## cubic Hf-Cu-Ga compound Hf₂CuGa(1 1 0) in No. 225, film 9.2 angstroms in thickness
r²SCAN+D3(BJ)+SOC results
surface energy per unit area: 2.2 J m-2

## cubic Y-Sc-Ag-In compound YScAgIn in No. 216
vdW-DF3-opt1 results
mean density of states in a window of roughly ±0.4 eV centred on EF: 0.880 states/eV per atom